Simulation summary

Compound	System	Method	Remark	Core-level Ru 3d5/2 binding energy (from the Fermi level, calibrated to one measured line) [eV]	Core-level Ru 3d5/2 binding-energy shift (relative to the substrate's own line) [eV]
clean Ru(0001)	surface Ru atom (bonded to H and 9 Ru, and to C of the adsorbate; 0.1 Å above the adsorbate-free surface's top heavy atom) beside the adsorbed product of the step NMe2* → MeN=CH2* + H* (earlier: NMe2 is adsorbed alone), adsorbed at an areal density of 0.99/nm²	RPBE ΔSCF on r2SCAN+rVV10 geometries	its lab check passed, but had no case like this; the product may have lower forms	279.75	-0.25